formula & space group & system & functional & energy difference ΔE with respect to the Immm arrangement having 43% dissimilar-atom pairs [meV atom⁻¹] \\
\hline
orthorhombic Pb₅Sn₂Se₇ & No. 71 & ordered Immm structure with 48% unlike-atom pairs & GGA-PBEsol & 0.117 \\